Computed values

At the DFT-PBEsol level, the (001) surface of Ta2NbC3 in Immm (14.2 Å film) shows a mean distance to the nearest neighbour of 2.175 Å, a distance between the film's outermost nuclei of 12.63 Å and a shortest distance between two atoms of 2.086 Å.